DFT results

## bare Ru(0001), Cl atom (bonded to 3 Ru of the surface) of reacted SiMe2Cl2 (split into C2H6ClSi (on Ru) and Cl (on Ru)), coverage 0.99 per nm²
PBEsol ΔSCF on r²SCAN+rVV10 geometries results
remark: not checked against measurements; other products may be lower
core-level Cl 2p3/2 binding-energy shift (relative to Cl bonded to Si in gaseous SiMe2Cl2, after adding the adsorbate-free surface's work function): -1.62 eV

## the gas-phase dissociative ionization e⁻ + YCp → Y + Cp⁺ + 2 e⁻
ωB97M-V//ωB97X-D3(BJ) results
remark: not checked against measurements; a ground state's spin is unsure; an atom's spin-orbit lowering may be too small
thermochemical threshold Eth(0 K): 12.37 eV

## the reaction CH3C(O)O* + O* → CH2C(O)O* + OH* on Mo(110)
r²SCAN+rVV10//rev-vdW-DF2 results
remark: the same calculation in rev-vdW-DF2 missed its lab check
activation barrier with respect to the separately adsorbed reactants: 1.40 eV

## ZnInGaO4 (R3m), antimony replacing gallium, ordered cell, q = +2, no phonon-electron scattering, isotropic average
PBEsol (partly with r²SCAN force constants) + T-matrix and Boltzmann transport results
remark: the same calculation in r2SCAN missed its lab check on dopants that give free carriers; the defect's scattering is probably a little low; the real, disordered material conducts heat much less well
phononic thermal conductivity at 300 K with 1 × 10¹⁷ defects per cubic centimeter: 23.2 W/m·K
lattice thermal conductivity at 300 K for a defect concentration of 1 × 10¹⁸ cm⁻³: 23.2 W/m·K
κL at 300 K with 1 × 10¹⁹ defects/cm³: 22.9 W/m·K
κL at 300 K with 1 × 10²⁰ defects/cm³: 20.5 W/m·K
lattice thermal conductivity (LTC) with 1 × 10^21 defects/cm^3 at T = 300 K: 13.3 W/m·K

## amorphous oxide with a metal composition of In:Ga:Zn = 2:1:1, O atom (bonded to 1 In and 2 Ga at 1.85 to 2.15 Å), pristine, quenched model 5
r²SCAN with semicore states results
remark: such values missed their lab check; a learned potential made the glass
C_Q (e²qQ/h) of ¹⁷O: 6.11 MHz

## scandium-doped Hf0.5Zr0.5O2 in the polar Pca2_1 phase, Sc on 6.25% of cation sites with compensating V_O on 1.56% of O sites, (111) layer under equibiaxial strain of -3%, one Hf15Zr15Sc2O63 special quasi-random cell, domain-wall-free switching through Pbcm with oxygen displaced across the cation layers
r²SCAN+rVV10 results
transition-state cell volume normalised by the number of cation sites: 31.79 Å3
calculated band gap (at the transition state): 3.5 eV

## amorphous oxide with a metal composition of In:Ga:Zn = 10:1:1, O atom (bonded to 2 In and 1 Ga at 1.92 to 2.23 Å), pristine, quenched model 3
HSE06 on r²SCAN geometries results
remark: such values missed their lab check; a learned potential made the glass
C_Q (e²qQ/h) of ¹⁷O: 5.29 MHz

## the gas-phase abstraction Ir(MeCp)(cod) + OH → Ir(cyclo[C(CH2)CHCHCHCH])(cod) + H2O, cod: 1,5-cyclooctadiene
r²SCAN-D4//ωB97X-D3(BJ) results
remark: the same calculation in ωB97M-V missed its lab check on activation energies
enthalpy of activation at 298 K (doublet pathway, from separated reactants): -47.9 kJ/mol

## a 5-layer stack of BN in Ab Ca Ab Bc Cb stacking, sites lettered from the bottom, anions in capitals
rev-vdW-DF2 with spin-orbit coupling results
remark: not checked against measurements
E_VBM − E_vac (top-side vacuum, k at 0.98 of Γ→K): -5.805 eV
wavefunction weight on layer 1 from the bottom at the valence band edge Ev: 5 %
wavefunction weight on layer 2 from the bottom at the valence band edge Ev: 93 %
wavefunction weight on layer 3 from the bottom at the valence band edge Ev: 2 %
wavefunction weight on layer 4 from the bottom at the valence band edge Ev: 0.00 %
wavefunction weight on layer 5 from the bottom at the valence band edge Ev: 0.00 %

## an extra O atom in amorphous Ta36Si14N50, in one cell, at the highest saddle of the easiest endless path, with nearby atoms Si 1.67, Ta 2.02, Ta 2.08 Å away, without zero-point energy
r²SCAN results
remark: not checked against measurements; one hop may have a higher saddle; the chain of hops may not join up in DFT; for H in metallic glasses such barriers are mostly above the measured ones; a learned potential made the glass
energy barrier to permeation per permeating atom measured from gas-phase O2 (S = 1): -1.87 eV
diffusion energy barrier: 2.15 eV

## gas-phase reaction GeMe3(StBu) → GeMe3 + StBu
r²SCAN-D4//PBE0-D3(BJ) results
remark: not checked against measurements
BDE_298: 314.4 kJ/mol

## Ge–Sn bond cleavage in GeF3-SnH3 (a cluster model of GeSn) by HF2⁻ in aqueous solution, 1 M etchant, 3 more waters treated explicitly, associative channel
PBE0-D3(BJ)/SMD//B3LYP-D4 results
remark: this method missed its lab check; the change with temperature is unreliable; B3LYP-D4 and ωB97M-V disagree, so the saddle may be misplaced
per-bond log10 TST rate (rate in s⁻¹) for 1 M etchant at T = 80 °C: -5.6

## WSi2 (I4/mmm), free-standing 1.95 nm thick (001) film, 15 atomic layers, both faces Si-terminated and cut 1.29 Å above the next W layer, 300 K, current along [110]
RPBE on rescaled r²SCAN geometries results
remark: not checked against measurements
ballistic conductance per unit width: 6.21 G₀/nm
ballistic conductance normalised to cross-sectional area: 0.244 ×10¹⁵ S/m²
ballistic conductance per unit area relative to bulk: 1.84
ratio of electrical conductivity to that of the bulk for a common constant relaxation time: 1.35

## adsorbate-free (111) surface of CoSi2 with Si/Co/Si as its top three atomic layers, surface Si atom (bonded to 4 Co and 2 Si, and to C of the adsorbate; 1.4 Å below the adsorbate-free surface's top heavy atom) beside reacted CF2 (split into CF (on Co and Si) and F (on Si)), surface coverage 0.91 nm⁻²
r²SCAN ΔSCF on r²SCAN+rVV10 geometries results
remark: its lab check passed, but had no case like this; other products may be lower
Si 2p3/2 core-electron binding energy (CEBE) from EF on a scale anchored to one measured line: 99.56 eV
ΔBE(Si 2p3/2) vs. the substrate peak: 0.17 eV
Si 2p3/2 initial-state shift vs. the substrate line: 0.11 eV
screening component of the substrate-referenced silicon 2p3/2 binding-energy shift: 0.06 eV

## reaction Hacac* → acac* + H* on Al-terminated θ-CuAl2(001), Hacac: acetylacetone (enol), acac: acetylacetonate
harmonic transition-state theory on optB88-vdW//rev-vdW-DF2 results
remark: the same calculation in rev-vdW-DF2 missed its lab check on barriers
lg(k_fwd/s⁻¹) at 200 °C: 11.9
lg(k_fwd/s⁻¹) at 300 °C: 12.1
lg(k_fwd/s⁻¹) at 400 °C: 12.3
log10 γ at 300 °C, γ = reaction probability per gas-surface collision: 0.0

## the reaction (MeCp)* + O* → cyclo[C(CH2)CHCHCHCH]* + OH* on Pt(111)
RPBE//rev-vdW-DF2 results
remark: the barrier may be too low, as DFT didn't follow the whole path
activation barrier with respect to the separately adsorbed reactants: 0.89 eV

## CoSi (P213), Co randomly substituted for Si, 12% of Si sites or 6.2 defects per 100 total sites, initial magnetic moments parallel
r²SCAN on PBEsol geometries results
remark: this functional tends to overestimate metals' moments
mean absolute local magnetic moment: 0.37 Bohr magnetons
max. abs. site magnetic moment: 2.00 Bohr magnetons

## an O vacancy near the interface of SiO2 on the polar faces of 4H-SiC, 4.0 Å into the amorphous SiO2 from interface 1, the Si face, (0001), of 4H-SiC against SiO2, at a site bonded to 2 Si
HSE results
remark: one site in one model; one charge is only metastable; this method missed its lab check; includes rebonding
vertical charge transition level (charge +1 to 0) above the valence-band maximum of 4H-SiC: 2.64 eV
reorganisation energy released in charge state 0 after vertical charge transition from +1: 2.88 eV
total mass-weighted displacement, +1/0: 11.4 amu^½ Å

## two-atom system of uncharged Ru and Te in free space, head-on impact, CM-frame energies, lowest electronic state obtained
scalar-relativistic Hartree-Fock results
remark: not checked against measurements
closest-approach distance at 1000 eV: 0.714 Å
closest-approach distance at 3000 eV: 0.514 Å

## a single W adatom on W(110) with Si in a quarter of its top layer
GGA-PBEsol results
remark: the same calculation in r2SCAN+rVV10 missed its lab check on metal adatoms; the added element's arrangement is assumed
atomic adsorption energy with respect to the isolated atom (negative means binding): -7.311 eV

## zinc-blende GaAs (F-43m), phosphorus replacing arsenic, neutral point defects, number density 1·10²⁰ cm⁻³
r²SCAN + T-matrix and Boltzmann transport results
remark: this method missed its lab check
average phonon-defect scattering rate at 0.5 THz due to the mass difference only: 0.0042 ns⁻¹
average phonon-defect scattering rate at 1 THz due to the mass difference only: 0.074 ns⁻¹
average phonon-defect scattering rate at 1.5 THz due to the mass difference only: 0.46 ns⁻¹
average phonon-defect scattering rate at 2 THz due to the mass difference only: 2.6 ns⁻¹
average phonon-defect scattering rate at 3 THz due to the mass difference only: 10 ns⁻¹
average phonon-defect scattering rate at 4 THz due to the mass difference only: 3.4 ns⁻¹

## conversion of adsorbed Co(CO)3(NO) and adsorbed oxygen into adsorbed Co(CO)2(NO) and adsorbed CO2 on Co(0001)
harmonic transition-state theory on optB88-vdW//rev-vdW-DF2 results
remark: the same calculation in rev-vdW-DF2 missed its lab check on barriers; a ligand is bound by another atom than usual; only an estimate, as no saddle converged
log₁₀(k1/s⁻¹), forward step, per site with θ = 1 for each adsorbed reactant, T = 200 °C: -2.7
log₁₀(k1/s⁻¹), forward step, per site with θ = 1 for each adsorbed reactant, T = 300 °C: 0.3
log₁₀(k1/s⁻¹), forward step, per site with θ = 1 for each adsorbed reactant, T = 400 °C: 2.3

## the reaction C2H6* → 2 CH3* on Mo/N-terminated β-Mo2N(001)
harmonic transition-state theory on optB88-vdW//rev-vdW-DF2 results
remark: the same calculation in rev-vdW-DF2 missed its lab check on barriers
lg(k_fwd/s⁻¹) at 200 °C: -11.7
lg(k_fwd/s⁻¹) at 300 °C: -7.6
lg(k_fwd/s⁻¹) at 400 °C: -4.6
log10 of the reverse rate constant in s⁻¹ at 300 °C, per site at unit coverages: -7.5
log10 γ at 300 °C, γ = reaction probability per gas-surface collision: -19.1

## non-crystalline In-Zn oxide of metal composition In:Zn = 1:1, O atom (bonded to 1 In and 3 Zn; 3.77 Å from the defect) at an O vacancy (charge +2; the missing O was bonded to 3 In and 1 Zn; nearest metals In at 2.1 Å, Zn at 2.5 Å, In at 2.6 Å, In at 2.6 Å and In at 3.5 Å)
HSE06 on r²SCAN geometries results
remark: such values missed their lab check; a learned potential made the glass; includes a lasting rearrangement of the glass
C_Q (e²qQ/h) of ¹⁷O: 5.56 MHz

## pristine (100) surface of TiN, reaction [C6H6N]* + Mo(PhEt)2 → [C6H6N]Mo(PhEt)* + PhEt (Mo(PhEt)2 = bis(ethylbenzene)molybdenum) at a full inhibitor layer of aniline (bound by aniline → C6H6N* + ½ H2; 4.5 per nm²), supercell area 1.78 nm², p_gas = 10 Pa
transition-state theory on optB88-vdW//r²SCAN+rVV10 results
remark: not checked against measurements; a structure isn't fully relaxed; from a constrained structure, not a true saddle; the final products' energy is unknown; with estimated vibrations
log10 of net reaction events per site per second at 150 °C, disregarding competing reactions: -64.9
log10 of net reaction events per site per second at 250 °C, disregarding competing reactions: -52.9
log10 of net reaction events per site per second at 350 °C, disregarding competing reactions: -44.6

## C2H5* → CH3* + CH2* reaction on aluminum-terminated γ-TiAl(110)
RPBE//rev-vdW-DF2 results
remark: not checked against measurements
energy of reaction with all species adsorbed separately: 0.09 eV

## 4H-SiC, defect pair of the silicon vacancy and oxygen at an interstitial site, 4H polytype, charge +1, spin 1/2, on the hexagonal site of Si, about Cs symmetry, nucleus: Si with 4 C at 1.87 to 1.98 Å, 3.15 Å from the atom with the most spin
PBEsol on HSE06 geometries results
remark: a lower, rearranged state exists; the isotropic part lacks core polarization
isotropic ²⁹Si hyperfine parameter A_iso: 2.65 MHz
axial spin-dipolar term b of the ²⁹Si A-tensor (A∥ = a_iso + 2b): -0.39 MHz

## diamond-cubic Ge (Fd-3m), ruthenium substitutional, neutral point defects, number density 1·10²⁰ cm⁻³
r²SCAN + T-matrix and Boltzmann transport results
remark: this method missed its lab check
phonon thermal conductivity kph at 300 K for a Casimir length of 20 nm: 7.46 W/m·K
phonon thermal conductivity kph at 300 K for a Casimir length of 100 nm: 15.5 W/m·K
phonon thermal conductivity kph at 300 K for a Casimir length of 1000 nm: 28.5 W/m·K

## NH2- and NH-covered beta-phase Si3N4(0001) (6.0 and 6.0 per nm², respectively), F atom (bonded to Si of the surface; accepting an H bond from N) of reacted MoF6 (split into F5H2MoN (with NH2 from the slab, with no bond to the surface) and F (on Si)), surface coverage 0.67 nm⁻²
HSE06 ΔSCF on r²SCAN+rVV10 geometries results
remark: its lab check passed, but had no case like this; other products may be lower
F 1s binding energy (referenced to the vacuum level of the adsorbate-free surface, calibrated to one measured line): 689.64 eV

## gaseous FeOBr⁺, quintet, cation of: bromooxoiron
ωB97X-D3(BJ) results
zero point energy (ZPE): 0.098 eV

## Si(100)-(2×1):H,NH2 (one of each per dimer, NH2 at the same end of every dimer in a row), band of the N-H stretch of NH bonded to Hf and Si (one mode per cell) at the reacting site after the step N-H* + HfCl4 → N-HfCl3* + HCl, A_cell = 1.2 nm²
r²SCAN+rVV10 results
remark: not checked against measurements; this method's intensities are noisy on Si and Ge, and weak ones by twofold or more; the product may have lower forms
infrared band strength per cell for out-of-plane polarisation: 0.0 km/mol

## Nb3Al2C (P4132), r2SCAN-relaxed structure
PBEsol + Boltzmann transport with a constant mean free path results
remark: the same calculation in r2SCAN missed its lab check
apparent charge-carrier density from the modulus of the mean Hall constant at 295 K: 0.435 ×10²² cm⁻³
Hall mobility at 295 K divided by the mean free path in nm: 3.93 cm²/Vs